First-principles data

crystal  system  method  average copper–chlorine bond length [angstrom]  average titanium–oxygen bond length [angstrom]  average copper–oxygen bond length [angstrom]  mean bridged Cu-Ti distance [Å]  mean ligand-bridged Ti–Ti distance [angstrom]  minimum intermolecular C–H distance [angstrom]
solid CuTi2(OiPr)9Cl  molecular crystal, space group P-1, 2 formula units per primitive cell  rev-vdW-DF2  2.197  1.992  2.111  2.986  3.060  2.80